First-principles data

When perovskite rubidium cobalt fluoride is calculated with vdW-DF2, the calculated Eg (direct) is 0.96 eV. We ran revTPSS on cubic strontium chloride and found that its cell length a is 7.006 Å. Experimentally, it has a = 6.99 Å (CaF2 type). We ran r2SCAN0 on monazite-type europium phosphate and found that its calculated Eg (direct) is 4.46 eV. We ran PBE on zinc-blende cadmium sulfide and found that its single-crystal elastic constant C33 is 66.5 GPa, its single-crystal elastic constant C44 is 25.8 GPa and its single-crystal elastic constant C66 is 25.8 GPa.